First-principles data

Crystal	Space group	System	Theory	Valence band maximum below the vacuum level [eV]
cubic O2Zr(111) slab	Fm-3m, #225	-	r²SCAN+rVV10	7.21
BiIrSe	P213	(210) surface	r2SCAN	4.66
In2S3	R-3c	(0001) surface	r²SCAN+rVV10	6.96
Hg4ZnTe5	R3m	(11-20) surface	r²SCAN+rVV10	5.12
monoclinic InSTe(110) slab	P21/c, #14	-	r²SCAN+rVV10	5.05
cubic K3O4V(110) slab	P213, #198	-	r2SCAN	5.34
tetragonal ordered InAs0.5P0.5(110) slab	I-42d, #122	-	r²SCAN+rVV10	5.27
wolframite-type InO4Ta(010) slab	-	-	r²SCAN+rVV10	7.34